Formula  Space group  System  Theory  Remark  Result
bare Ir(111)  -  surface Ir atom (bonded to 9 Ir, and to Ir of the adsorbate; level with the adsorbate-free surface's top heavy atom; one of 2 alike) beside intact adsorbed (1,3-cyclohexadiene)(methylcyclopentadienyl)iridium, coverage 0.98 per nm²  r2SCAN+rVV10  partly dissociated, with a bond stretched by over 18%  min. Ir-Ir bond distance 2.67 Å; max. Ir-Ir bond distance 2.82 Å; distance from Ir to the bonded Ir atom of the adsorbate 2.65 Å
buckled-dimer p(2×2) phase of the clean (100) face of silicon  -  PH3 adsorbed, cell footprint 1.18 nm²  transition-state theory on optB88-vdW//r2SCAN+rVV10  not checked against measurements  Arrhenius activation energy of molecular desorption at 250 °C 1.02 eV; log10(k_des/s⁻¹) for molecular desorption at 150 °C 3.4; log10(k_des/s⁻¹) for molecular desorption at 250 °C 5.8; log10(k_des/s⁻¹) for molecular desorption at 350 °C 7.3; log10(k_des/s⁻¹) for molecular desorption at 450 °C 8.4
Zn2SiO4 (amorphous)  -  reaction Si-O + HF → Si-F + H-O of one molecule with one Si-O bond, average of 2 typical bonds  PBE0-D3(BJ) on r2SCAN+rVV10 geometries  barely checked against measurements; a learned potential made the glass; probably about 0.2 eV too low, to judge by coupled cluster on molecules; the search is unsure in glasses with a metal; many such bonds gave no path; the molecule may have easier ways to react; at some sites a higher saddle may lie on the way  saddle-point energy (isolated molecule + pristine glass taken as zero) 1.24 eV
V_O defect in amorphous Ga-Zn oxide, Ga/Zn = 1/5  -  Δμ = 0 relative to ½O2, E_F = CBM, sample 1 with 150 atoms  HSE06 (relaxed in HSE06)  a learned potential made the glass; not checked against measurements  lowest defect formation energy over all sites, charge state 0 2.95 eV
single Co atom on freestanding graphene with a double vacancy  -  at the lowest-energy site  r2SCAN+rVV10  -  absolute out-of-plane displacement from the sheet mid-plane 0.01 Å; q_Bader(Co) 1.02 e; distance of closest approach between Co and C atoms 1.90 Å
missing O atom near the interface of Al2O3 with 4H-SiC(0001)  -  0.8 Å into the amorphous Al2O3 from interface 1, the Si face, (0001), of 4H-SiC against Al2O3, at a site bonded to 1 Al + 1 Si  DFT-HSE06  one site in one model; shallow levels aren't counted; includes a wider rearrangement of the stack; a lower structure may be missing  stable charge state q at E_F = E_V (4H-SiC) 2 e; q(E_F = E_C), 4H-SiC 0.00 e
reaction Ru(C2H5)Cp(CO)2* → Ru(C2H5)Cp(CO)* + CO* on Ru(0001) precovered with 10.1 H per nm²  -  1.59 nm² of surface per periodic cell  RPBE//rev-vdW-DF2  the search may have missed a lower arrangement of the layer  barrier height from the adsorbed reactant to the transition state 0.14 eV; energy of the activated complex relative to the reactant in the gas phase 0.17 eV; transition-state destabilization relative to the clean surface, both energies referenced to the gas (positive = less stable) 0.46 eV
α-cristobalite SiO2(101) with 4.9 NH2 per nm²  -  reaction N-H* + MoCl5 → N-MoCl4* + HCl, 1.63 nm² cell  optB88-vdW//r2SCAN+rVV10  not checked against measurements; the slab has a lower form; the surface is metastable, as it has a lower form  ΔE, separated reactants → separated products -0.48 eV; overall energy change from isolated reactants to isolated products (with annealing of the surface) -1.09 eV
NH2- and NH-covered beta-phase Si3N4(0001) (6.0 and 6.0 per nm², respectively)  -  C atom (in C5HF6O2, which has no bond to the surface; bonded to 3 F and C; one of 2 alike) of reacted hexafluoroacetylacetone (enol) (split into C5HF6O2 (with no bond to the surface) and H (on N)), adsorption density 0.67 nm⁻²  r2SCAN on r2SCAN+rVV10 geometries  other products may be lower  ground-state Bader charge of C 1.80 e; final-state Bader charge of C, including the core-hole charge 0.90 e; adsorbate Bader electron gain in the core-hole state (overstates charge transfer) 0.06; initial-state C 1s CLS range over like atoms (max − min) 0.06 eV
bare W(110)  -  reaction [C5H4N]* + HfCp2Me2 → Me* + [C5H4N]Hf(C5H5)2Me* (HfCp2Me2 = bis(cyclopentadienyl)dimethylhafnium) at a full inhibitor layer of pyridine (bound by pyridine → C5H4N* + ½ H2; 4.7 per nm²), 1.48 nm² cell, gas at 10 Pa  transition-state theory on rev-vdW-DF2//r2SCAN+rVV10  not checked against measurements; a higher saddle may lie on the way; from a constrained structure, not a true saddle; with estimated vibrations  Arrhenius activation energy of the surface reaction starting from the adsorbed state at 250 °C 2.38 eV; log10[k(250 °C)/s⁻¹] for the adsorbed precursor state reacting -12.9; log10 of the rate constant of the reverse reaction in s⁻¹ at 250 °C 8.5; log10 of the one-way (forward) rate per site in s⁻¹ at 250 °C, with no reverse reaction -22.1
amorphous indium gallium zinc oxide with an atomic ratio of In:Ga:Zn = 3:1:2  -  O atom (bonded to 1 In, 1 Ga and 1 Zn; 3.39 Å from the defect) at interstitial H (charge +1; as a hydroxyl; nearest metals Zn at 2.3 Å, Zn at 2.3 Å, In at 2.6 Å, In at 2.9 Å and In at 3.0 Å)  HSE06 on r2SCAN geometries  such values missed their lab check; a learned potential made the glass  C_Q(¹⁷O) 5.63 MHz
clean (001)-oriented monoclinic HfO2 surface  -  C atom (bonded to H and 2 C; one of 5 alike) of intact adsorbed aniline, adsorption density 0.95 nm⁻²  r2SCAN ΔSCF on r2SCAN+rVV10 geometries  not checked against measurements; the surface is metastable, as it has a lower form  core-level C 1s binding-energy shift (relative to C bonded to H and 2 C in gaseous aniline, 1.39 and 1.39 Å from its heavy neighbours) 0.24 eV; initial-state part of the C 1s shift (relative to C bonded to H and 2 C in gaseous aniline, 1.39 and 1.39 Å from its heavy neighbours) 1.21 eV; final-state (screening) part of the C 1s shift (relative to C bonded to H and 2 C in gaseous aniline, 1.39 and 1.39 Å from its heavy neighbours) -0.97 eV
tantalum tetratelluride  P4/mcc  r2SCAN-optimized geometry  HSE06 + Boltzmann transport with a constant mean free path  not checked against measurements; without dispersion, so weakly bound layers or chains may lie too far apart  transverse orbital magnetoresistance Δρ/ρ at Bλ = 100 T nm (averaged over three axes) 1.4 %; transverse orbital magnetoresistance Δρ/ρ at Bλ = 1000 T nm (averaged over three axes) 32 %; longitudinal orbital MR ratio [ρ(B) − ρ(0)]/ρ(0) at Bℓ = 100 T nm, three-axis mean 0.71 %; longitudinal orbital MR ratio [ρ(B) − ρ(0)]/ρ(0) at Bℓ = 1000 T nm, three-axis mean 18 %
amorphous In-Ga-Zn oxide (In:Ga:Zn = 4:2:3)  -  Ga atom (bonded to 4 O at 1.82 to 1.92 Å), defect-free, quenched sample 4  DFT-r2SCAN  such values missed their lab check; a learned potential made the glass  ⁷¹Ga NMR quadrupolar coupling parameter C_Q -20.5 MHz; quadrupole asymmetry parameter η 0.24
amorphous phase of InGaZnO4 (270 K/ps quench)  -  In atom (bonded to 6 O; 2.59 Å from the defect) at interstitial H (charge -1; as a hydroxyl; nearest metals Ga at 2.4 Å, In at 2.6 Å, In at 2.6 Å, Zn at 3.0 Å and Ga at 3.2 Å)  DFT-r2SCAN  such values missed their lab check, which had only other elements; a learned potential made the glass; it may ionize in a larger cell; metals trap two of the electrons, and in HSE06 such forms are almost never as stable as charge +1; includes a lasting rearrangement of the glass  indium-115 quadrupolar coupling C_Q -186 MHz; quadrupole asymmetry parameter η 0.45
YNiSi  Pnma  r2SCAN structure, axes b < a < c  r2SCAN + spin-orbit coupling  -  ⟨v_F⟩ 3.87 ×10⁵ m/s
initially bare RuAl(110), after adsorbing 8.0 H per nm²  -  removal of one surface atom as Ru(g), 1.00 nm² cell  r2SCAN+rVV10  not checked against measurements; an upper bound; r2SCAN+rVV10's magnetism here may be an artefact  ΔE_removal at the most favorable site found, with any ligands drawn from the surface 7.46 eV
the gas-phase dissociative ionization e⁻ + InBr → In⁺ + Br + 2 e⁻  -  -  ωB97M-V//ωB97X-D3(BJ)  not checked against measurements  thermochemical onset at 0 K 9.54 eV
amorphous InZnO_x (In/Zn = 1/1)  -  In atom (bonded to 5 O at 2.07 to 2.25 Å), defect-free, melt-quenched sample 4  HSE06 on r2SCAN geometries  such values missed their lab check, which had only other elements; a learned potential made the glass  indium-115 quadrupolar coupling C_Q 191 MHz
SiHBr⁻ + Cl dissociation channel of electron attachment to an isolated SiHClBr molecule  -  -  B2GP-PLYP-D3(BJ)//ωB97X-D3(BJ)  not checked against measurements  thermochemical onset at 0 K 2.08 eV
HBr adsorbed on hydroxylated β-Ga2O3(010) with 5.8 terminal OH and 5.8 bridging OH per nm²  -  not dissociated, surface concentration 0.73E14 cm-2  r2SCAN+rVV10  at best metastable, as a reacted form is lower in r2SCAN+rVV10  shortest H-bond distance r(H···O), adsorbate Br-H donor 1.98 Å; largest change in Br–H bond distance upon adsorption 0.029 Å
polar Pca2₁ HfO2 containing Al on 6.25% of cation sites together with compensating O-site vacancies on 1.56% of O sites  -  (001) film, ε_xx = ε_yy = 0%, single SQS cell (Hf30Al2O63)  r2SCAN+rVV10  -  effective coordination number of Al 5.0; mean bond length of aluminum atoms 1.904 Å; effective coordination number of Hf 6.6; mean bond length of hafnium atoms 2.123 Å; effective coordination number of O 3.3; mean bond length of oxygen atoms 2.107 Å
CaPdPb  Pnma  at the r2SCAN equilibrium geometry, lattice constants ordered b < a < c  HSE06 + Boltzmann transport with a constant relaxation time  the same calculation in r2SCAN missed its lab check on Hall coefficients for a constant mean free path  ordinary low-field Hall coefficient R_H for B ∥ a at 295 K (negative for electrons) 0.181 ×10⁻¹⁰ m³/C; ordinary Hall coefficient for B ∥ b and ω_cτ ≪ 1 at 295 K (R_H < 0 for electrons) -4.05 ×10⁻¹⁰ m³/C; R_H (ordinary, B → 0, B ∥ c, T = 295 K, negative if electron-like) -4.57 ×10⁻¹⁰ m³/C; orientationally averaged weak-field ordinary Hall coefficient at 295 K -2.81 ×10⁻¹⁰ m³/C
isolated neutral Ne–Br atom pair  -  lowest-energy electronic solution found, vs. two non-interacting atoms  scalar-relativistic Hartree-Fock  not checked against measurements  E_int at R = 2.8 Å 0.096 eV